GLLB-SC run on beta-NaFeO2-type ZnGeN2, ε_biax = +2.4% in the (010) plane finished: computed energy band gap = 2.4 eV [experimental value: unstrained ZnGeN2 (Pna21): band gap 3.2 eV]
r²SCAN run on NaAgCl2 (P4/mmm), +2.4% biaxial strain in the (110) plane finished: computed energy band gap = 1.8 eV
GGA-PBE run on AuPdSn2 (P-31m, #162) (remark: doubtful) finished: density of states within about 0.4 eV of the Fermi energy = 0.359 states/eV per atom
WC run on MgAlSi (P4/nmm, #129) (remark: without LO-TO splitting) finished: highest Γ-point phonon frequency = 358 1/cm
PBEsol+D4 run on Na3As (P63/mmc, #194) finished: lowest Γ-point phonon frequency excluding acoustic modes (imaginary reported as negative) = 60.66 1/cm
HSE06@PBE run on W2SSe3 (P-6m2, #187), uniaxial strain ∥ [11-20]: -3% finished: computed energy band gap = 1.0 eV
GGA-PBE run on SnCSi2O8 (C2, #5), under an applied pressure of 2 GPa finished: cell parameter a = 6.415 Å, b-axis lattice constant = 6.405 Å, unit-cell parameter c = 7.059 Å, crystallographic density Dx = 3.606 g/cm³, mean distance to the closest neighbouring atom = 1.564 Å, minimum first-shell distance around Si = 1.632 Å
GGA-PBEsol run on Pb3SnRu2O9 (P4/mmm, #123), ε_biax = -1% in the (100) plane finished: density of states within about 0.4 eV of the Fermi energy = 0.377 states/eV per atom, spin polarization near EF = -14.55 %, maximum atom-resolved spin moment = 0.902 μB, strain-induced change in total energy = 2.525 meV per atom, ⟨σ∥⟩ (tension positive) = -3.239 GPa
LDA run on Bi2InSbS6 (R3m, #160) finished: mean atomic volume = 23 A^3/atom
MACE-MPA-0 (machine-learned potential) run on LiC (Immm) finished: lowest Γ-point phonon frequency excluding acoustic modes (imaginary reported as negative) = 259.9 1/cm
HSE06@PBE run on HfPtSSe3, sheet, +1% biaxial strain in its plane finished: computed direct band gap = 1.792 eV
r²SCAN run on SnSi3CGe3 (Pm, #6), ε_biax = +1% in the (001) plane finished: mean atomic volume = 20 A^3/atom
PBEsol+SOC run on Bi2PbHfO6 (R-3), at 3 GPa finished: me* = 0.82 m₀
GGA-PBE run on Hf3NbO8 (P-4m2, #115), +1.6% equibiaxial strain in (110), other strain components zero finished: strain-induced change in total energy = 6.556 meV per atom, ⟨σ∥⟩ (tension positive) = 6.037 GPa
GGA-PBE run on Sn2Ge3SeTe4 (Cm, #8) (remark: doubtful: the gap is so narrow that the bands may be crossed or inverted) finished: computed direct band gap = 0.254 eV
CHGNet 0.3.0 (machine-learned potential) run on cubic Pt3Al finished: polycrystalline P-wave velocity = 3.766 km s⁻¹, transverse elastic wave velocity in the polycrystal = 1.309 km s⁻¹, elastic Debye temperature θD = 179.2 K